{"compound": "the gas-phase ion-pair formation e⁻ + RhH(PF3)4 → RhH(PF3)3⁺ + PF3⁻ + e⁻", "method": "PBE0-D3(BJ)//ωB97X-D3(BJ)", "remark": "not checked against measurements", "thermochemical threshold at 0 K [eV]": 9.91}
{"compound": "gas-phase dissociative ionization e⁻ + InMe2(NCO) → InMe2⁺ + NCO + 2 e⁻", "method": "CCSD(T)//ωB97X-D3(BJ)", "remark": "not checked against measurements", "thermochemical threshold at 0 K [eV]": 10.10}
{"compound": "gas-phase ion-pair formation e⁻ + AlF3(SMe2) → AlF2(SMe2)⁺ + F⁻ + e⁻", "method": "r2SCAN-D4//ωB97X-D3(BJ)", "remark": "not checked against measurements", "thermochemical threshold at 0 K [eV]": 9.81}
{"compound": "dissociative electron attachment to gas-phase TiH2Cl2 yielding Cl⁻ and TiH2Cl", "method": "r2SCAN-D4//ωB97X-D3(BJ)", "remark": "not checked against measurements", "thermochemical threshold at 0 K [eV]": 1.05}
{"compound": "gas-phase ion-pair formation e⁻ + nPrCHO → CH2CHO⁻ + C2H5⁺ + e⁻", "system": "parent molecule: butanal", "method": "ωB97M-V//ωB97X-D3(BJ)", "remark": "not checked against measurements", "thermochemical threshold at 0 K [eV]": 9.67}
{"compound": "the gas-phase dissociative electron attachment e⁻ + AlH(nBu) → AlH⁻ + nBu", "method": "r2SCAN-D4//ωB97X-D3(BJ)", "remark": "not checked against measurements", "thermochemical threshold at 0 K [eV]": 1.49}
{"compound": "gas-phase dissociative electron attachment e⁻ + AuMe(PF3) → AuMe⁻ + PF3", "method": "B2GP-PLYP-D3(BJ)//ωB97X-D3(BJ)", "remark": "not checked against measurements", "thermochemical threshold at 0 K [eV]": 0.96}
{"compound": "gas-phase ion-pair formation e⁻ + Mg(NH2)(NEtMe) → Mg(NH2)⁻ + NEtMe⁺ (rearranged) + e⁻", "method": "B2GP-PLYP-D3(BJ)//ωB97X-D3(BJ)", "remark": "not checked against measurements", "thermochemical threshold at 0 K [eV]": 7.17}
{"compound": "CF3CF2CO⁻ formation by electron attachment to gas-phase C2F5COF with loss of a neutral fluorine atom", "system": "parent molecule: pentafluoropropionyl fluoride", "method": "B2GP-PLYP-D3(BJ)//ωB97X-D3(BJ)", "remark": "not checked against measurements", "thermochemical threshold at 0 K [eV]": 3.31}
{"compound": "the gas-phase dissociative electron attachment e⁻ + SiH2(vinyl) → SiH2 + C2H3⁻", "method": "ωB97M-V//ωB97X-D3(BJ)", "remark": "not checked against measurements", "thermochemical threshold at 0 K [eV]": 2.39}
{"compound": "the gas-phase ion-pair formation e⁻ + PbH4 → PbH3⁺ + H⁻ + e⁻", "method": "PBE0-D3(BJ)//ωB97X-D3(BJ)", "remark": "not checked against measurements", "thermochemical threshold at 0 K [eV]": 9.63}
{"compound": "the gas-phase dissociative electron attachment e⁻ + Hthd → (CH3)3CC(O)CHC(OH)C(CH2)(CH3)2 + H⁻", "system": "parent molecule: 2,2,6,6-tetramethyl-3,5-heptanedione (enol)", "method": "ωB97M-V//ωB97X-D3(BJ)", "remark": "not checked against measurements", "thermochemical threshold at 0 K [eV]": 3.58}
{"compound": "gas-phase ion-pair formation e⁻ + AlH2Me → AlH2⁺ + CH3⁻ + e⁻", "method": "r2SCAN-D4//ωB97X-D3(BJ)", "remark": "not checked against measurements", "thermochemical threshold at 0 K [eV]": 10.64}
{"compound": "gas-phase dissociative electron attachment e⁻ + SnH2Et2 → SnH2Et⁻ + C2H5", "method": "ωB97M-V//ωB97X-D3(BJ)", "remark": "not checked against measurements", "thermochemical threshold at 0 K [eV]": 0.98}
{"compound": "gas-phase dissociative electron attachment e⁻ + iBu → Me2C=CH2 + H⁻", "system": "parent molecule: isobutyl radical", "method": "ωB97M-V//ωB97X-D3(BJ)", "remark": "not checked against measurements", "thermochemical threshold at 0 K [eV]": 0.49}
{"compound": "reaction SbO2(g) + e⁻ → SbO⁺(g) + O(g) + 2e⁻", "method": "PBE0-D3(BJ)//ωB97X-D3(BJ)", "remark": "not checked against measurements", "thermochemical threshold at 0 K [eV]": 11.23}